Formula & Symmetry & Case & Theory & Resistivity ρ at 300 K [μΩ-cm] \\
\hline
tetragonal Y3Ir2Zn & P4/mmm, #123 & on the lattice of Y3Ir2Au & GGA-PBEsol & 19.7 \\
tetragonal VTaNb & I4mm, #107 & - & GGA-PBEsol & 26.9 \\